Simulation summary

| compound | system | method | remark | core-level Hf 4f7/2 binding-energy shift (relative to Hf bonded to 4 O in gaseous Hf(OtBu)4) [eV] | initial-state part of the Hf 4f7/2 shift (relative to Hf bonded to 4 O in gaseous Hf(OtBu)4) [eV] | final-state (screening) part of the Hf 4f7/2 shift (relative to Hf bonded to 4 O in gaseous Hf(OtBu)4) [eV] |
|---|---|---|---|---|---|---|
| hydroxylated monoclinic HfO2(-111) surface (2.3 terminal OH/nm², 2.3 bridging OH/nm²) | Hf atom (in C12H27HfO3; bonded to 3 O, and to 2 O of the surface) of the adsorbed product of the step O-H* + Hf(OtBu)4 → O-Hf(OtBu)3* + tBuOH, coverage 0.76 per nm² | r²SCAN ΔSCF on r²SCAN+rVV10 geometries | not checked against measurements; the product may have lower forms; less sure for a transition metal in a compound | 0.29 | 1.32 | -1.03 |